Simulation summary

lutetium sesquiselenide (Lu₂Se₃) in C2/m
functional: r2SCAN
heat of formation: -2.10 eV atom⁻¹

AuCu₄In in F4̄3m
functional: r2SCAN
heat of formation: -0.03 eV atom⁻¹

BaCaNi₂Ru₂Ge₄ in C222
functional: AM05
remark: doubtful: it includes the strain energy of another functional's geometry
heat of formation: -0.46 eV atom⁻¹

MnCo₅Pd₂ in I4/mmm
functional: MACE-MPA-0 (machine-learned potential)
heat of formation: 0.06 eV atom⁻¹